Computed values

Task: estimate the HSE06 hybrid DFT result for a N monovacancy in AlN (aluminum nitride) (μ_tot(q = +2) = 1 μB, μ_tot(q = +1) = 0 μB) (remark: such barriers missed their lab check, and real ones can be far lower).
Answer: classical barrier for hole capture at charge state +1 (configuration-coordinate diagram) 0.00 eV and activation barrier for capture of a hole at charge +1, Marcus model 0.01 eV

Task: estimate the B3LYP-D4/C-PCM result for the second transition state in the aqueous cleavage of the Si-O bond of Si(OH)3-OSn(OH)3 (a cluster model of a silicate of Sn) by HF (3 further explicit waters, etchant at 1 mol/L, associative path; at this point: Si-O breaks).
Answer: r(Si–O_leaving) 2.284 Å and modulus of the imaginary frequency ω_i 139 cm⁻¹

Task: estimate the PBEsol on r2SCAN+rVV10 geometries result for a shorted FeCAP made of (001)-oriented Pca21 Hf0.5Zr0.5O2 and (111)-oriented, nitrogen-terminated NbN electrodes (8 cation monolayers, chemically ordered, rocksalt NbN epitaxially strained to the ferroelectric, atomically sharp interfaces, monodomain, P referenced to the Fm-3m fluorite phase) (remark: not checked against measurements; an electrode reconstructed).
Answer: electric field across the film thickness (negative when opposing the polarisation) 7.3 MV/cm

Q: What does r2SCAN meta-GGA give for a Ga atom (bonded to 4 O; 3.28 Å from the defect) at interstitial H (charge -1; as a hydroxyl; nearest metals Ga at 2.6 Å, Zn at 2.7 Å, Ga at 3.1 Å, Ga at 3.2 Å and Ga at 3.3 Å) in amorphous Ga-Zn oxide (Ga:Zn = 5:1) (remark: not checked against measurements; a learned potential made the glass; metals trap two of the electrons, and in HSE06 such forms are almost never as stable as charge +1; includes a lasting rearrangement of the glass; without the cell's charged background, about 0.2 eV higher per unit of positive charge; with the core hole its sign may differ)?
A: The initial-state Ga 1s core-level binding energy shift relative to the Ga average in the defect-free film is 0.34 eV and the initial-state ΔBE(Ga 1s) vs. the same atom without the defect is 0.04 eV.

Task: estimate the HSE06 on r2SCAN geometries result for an O atom (bonded to 1 In and 4 Zn; 2.91 Å from the defect) at an O vacancy holding two H (charge +2; as one H on metal and a hydroxyl; the missing O was bonded to 1 In and 3 Zn; nearest metals Zn at 2.0 Å, Zn at 2.3 Å, Zn at 2.4 Å, In at 2.4 Å and Zn at 3.2 Å) in amorphous In-Zn oxide (In:Zn = 1:3) (remark: such values missed their lab check; a learned potential made the glass).
Answer: ¹⁷O QCC (C_Q) 1.68 MHz

Task: estimate the RPBE//rev-vdW-DF2 result for corundum V2O3 [R-3c] (remark: open d shells are described poorly without a U; on a k-mesh that can miss the band edges).
Answer: computed bandgap 0.00 eV
Experimentally, V2O3 (phase not stated) has a band gap of 0.6 eV (approximate, insulating phase below about 150 K).

Task: estimate the DD-r2SCAN result for a Se dopant on a C site in zinc blende SiC (charge-state-specific ground-state geometry) (remark: not checked against measurements).
Answer: relaxation volume for q = +2, E_F at the VBM 13.3 Å^3, relaxation volume (charge state +2, electron reservoir at the CBM) 12.7 Å^3, ∂E^f/∂ε_biax, (001) plane, tensile ε > 0, q = +2, E_F = VBM -262 meV/% and formation energy strain slope, uniaxial tension ∥ [110], q = +2, E_F − E_VBM = 0 -139 meV/%

Task: estimate the r2SCAN meta-GGA result for diffusion of interstitial He in TaN (tantalum nitride) [P-6m2] (He surrounded by 2 Ta and 3 N at the rate-determining saddle point for three-dimensional diffusion) (remark: rough, from a coarse k-mesh).
Answer: relaxation volume ΔV_rel 7.9 Å^3

Task: estimate the RPBE//r2SCAN+rVV10 result for the reaction SiH3CH3(g) → SiH2CH3* + H* (dissociative adsorption; SiH2CH3 goes to the Ge atom and H to the B atom) at the two atoms of one dimer (bare Ge and bare B) on clean Ge(001)-(2×1) (2.56 nm² surface cell) (remark: r2SCAN+rVV10 missed its lab check on barriers; a barrierless path may exist; a higher saddle may lie on the way; a lower path may exist; the saddle covers only a later part of the step; the saddle may be that of another motion).
Answer: activation energy relative to the initial point of the path 0.09 eV, apparent activation energy (TS relative to the separated reactants) 0.07 eV and E_a,rev 1.15 eV

Q: What does HISS give for an O vacancy near the interface in Hf0.5Zr0.5O2/SiO2/Si(001) (1.7 Å into the amorphous SiO2 from interface 3, the second interface of SiO2 with Hf0.5Zr0.5O2, at a site bonded to 2 Si) (remark: one site in one model; not converged with the cell's size; the same calculation in HSE06 missed its lab check)?
A: The effective correlation energy U for defect charge q = +1 is -1.77 eV.

Q: What does rev-vdW-DF2//r2SCAN+rVV10 give for the etch step H(g) → H (on its neighbour Ge), with the surface's Ge-Ge parted (the first reaction of H• near the Si-Ge back bond of (*Ge)(*Si)SiH2; once the site has reacted with 1 H2) on Si0.5Ge0.5(100) (2×1) reconstruction with one H on each atom of the dimers (at a site where one Ge atom starts bonded to Si at 2.39, Ge at 2.43, Ge at 2.44, Ge at 2.45 Å, 1.22 nm² cell) (remark: not checked against measurements; one random arrangement of the alloy)?
A: The E(product) − E(separated reactants) is -1.04 eV.

Task: estimate the r2SCAN meta-GGA result for a Pt vacancy in a stack of amorphous HfO2 between Pt(111) electrodes (in the electrode's outer plane at interface 1, at a site bonded to 1 O + 9 Pt, 9.9×10¹³ per cm²) (remark: one site in one model; only its sign was checked against measurements).
Answer: change in n-type Schottky barrier height, ΔSBH_n (positive with rising EWF) -0.04 eV

Task: estimate the ωB97X-D3(BJ) result for gaseous Sb(SiH3)3⁻ (doublet, anion of: tris(silyl)antimony).
Answer: Sb partial atomic charge (Hirshfeld) -0.23 e, least positive Hirshfeld charge on one silyl ligand -0.40 e, most positive Hirshfeld charge on one silyl ligand -0.18 e, Hirshfeld spin population on the Sb atom 0.38, lowest Hirshfeld spin population on one silyl ligand 0.06 and highest Hirshfeld spin population on one silyl ligand 0.51

Task: estimate the HSE06 hybrid DFT result for a W dopant on a Zr site in baddeleyite (ZrO2) (remark: spin-orbit coupling matters here, and is left out; less sure for a partly filled d or f shell; the host's gap may be too narrow).
Answer: E(2+/+) - E_VBM 2.97 eV, E_CBM - E(2+/+) 2.30 eV, E(+/0) - E_VBM 3.55 eV, E_CBM - E(+/0) 1.71 eV, E(0/-) - E_VBM 5.15 eV and E_CBM - E(0/-) 0.12 eV

Q: What does dielectric-dependent range-separated hybrid r2SCAN give for a vacancy of Hf in free-standing monolayer 1T-HfS2 (remark: such values missed their lab check)?
A: The E(0/2-) - E_VBM is 1.98 eV, the E_CBM - E(0/2-) is 1.07 eV and the (0/-2) charge transition level relative to the vacuum level is -5.51 eV.

Q: What does DFT (PBEsol) give for the band of the O-H stretch of OH bonded to Hf (2 modes per cell) at the reacting site before the step Mo(CO)6 → Mo(CO)5* + CO on hydroxylated monoclinic HfO2(-111), with 2.3 terminal OH and 2.3 bridging OH per nm² (1.3 nm² cell) (remark: not checked against measurements)?
A: The I_IR per cell (E ⊥ surface) is 21 km/mol.